{"compound": "tetrafluorosilane", "space_group": "I-43m", "method": "r²SCAN+rVV10", "formation energy [eV/atom]": -3.4}
{"compound": "GeTiZr", "space_group": "P4/nmm", "system": "spin-restricted", "method": "r2SCAN", "formation energy [eV/atom]": -0.8}
{"compound": "NbVF6", "space_group": "P-1", "method": "r²SCAN+U", "largest atomic moment [μB]": 2.20, "magnetisation [T]": 0.40, "lead of parallel spins over the best other order [meV per magnetic atom]": 2}
{"compound": "As2Pt2Sr", "space_group": "I4/mmm", "method": "r2SCAN", "formation energy [eV/atom]": -0.7}
{"compound": "perovskite F3RbYb", "method": "PBE", "volume [Å³/atom]": 20}
{"compound": "BaCrF7V", "space_group": "C2", "method": "r2SCAN", "largest atomic moment [μB]": 2.47, "magnetisation [T]": 0.00, "lead of parallel spins over the best other order [meV per magnetic atom]": -2}
{"compound": "titanium(III) chloride", "space_group": "Cmmm", "method": "r²SCAN+U+rVV10", "density [g/cm³]": 2.26, "energy above competing phases [meV/atom]": 218, "lab value": "TiCl3 (phase not stated): density 2.66 g/cm³ (298 K)"}
{"compound": "Br4CaCs2", "space_group": "I4/mmm", "method": "a fit to the RPA's screening (on r²SCAN's bands)", "inverse range of the screening [Å⁻¹]": 1.17}
{"compound": "Co3O12Sr3Te2", "space_group": "R3", "method": "r²SCAN+U", "net magnetic moment [μB/atom]": 0.0}
{"compound": "Br9Cs3Ti2", "space_group": "P6_3/mmc", "method": "r²SCAN+U+rVV10", "volume [Å³/atom]": 33}
{"compound": "AgNbCl6", "space_group": "R-3", "method": "r²SCAN+rVV10", "density [g/cm³]": 3.59, "energy above competing phases [meV/atom]": -1, "cohesive energy [eV/atom]": 3.58}
{"compound": "Co2HNaO4", "space_group": "P-3m1", "method": "r2SCAN", "formation energy [eV/atom]": -1.4}
{"compound": "Br4KNa2Tl", "space_group": "Imma", "method": "r²SCAN+rVV10", "theoretical least direct gap [eV]": 3.97}
{"compound": "AgCa2O10Ta3", "space_group": "P4/mmm", "method": "PBE", "density [g/cm³]": 6.43, "energy above competing phases [meV/atom]": 142, "cohesive energy [eV/atom]": 6.48}
{"compound": "Cl4CrMn", "space_group": "Fdd2", "method": "r2SCAN", "largest atomic moment [μB]": 4.40, "magnetisation [T]": 0.09, "lead of parallel spins over the best other order [meV per magnetic atom]": -23}
{"compound": "AgInS6Sn2", "space_group": "C2/m", "method": "r2SCAN", "electronic permittivity": 7.26, "lowest optical vibration at Γ [cm⁻¹]": 45, "highest vibration at Γ, with the longitudinal shift [cm⁻¹]": 332}
{"compound": "Br6Li2Mn", "space_group": "R-3", "method": "r²SCAN+rVV10", "density [g/cm³]": 4.15, "energy above competing phases [meV/atom]": -16, "cohesive energy [eV/atom]": 2.93}
{"compound": "AsCoMn", "space_group": "Pnma", "method": "r2SCAN", "bulk modulus [GPa]": 91}
{"compound": "N2SrTi", "space_group": "P4/nmm", "method": "r2SCAN", "volume [Å³/atom]": 14}
{"compound": "AgCaFSe", "space_group": "P4/nmm", "method": "HSE06", "theoretical least direct gap [eV]": 2.05}
{"compound": "F6FeHf", "space_group": "P-1", "method": "r2SCAN", "net magnetic moment [μB/atom]": 0.0}
{"compound": "Cs2I6LiSc", "space_group": "Fm-3m", "method": "HSE06 with spin-orbit coupling", "theoretical band gap [eV]": 3.0}
{"compound": "Nb2NiBe3", "space_group": "P63/mmc", "method": "r2SCAN", "net magnetic moment [μB/atom]": 0.2}
{"compound": "CrO3V", "space_group": "P1", "method": "HSE06", "band gap by HSE06 [eV]": 2.09}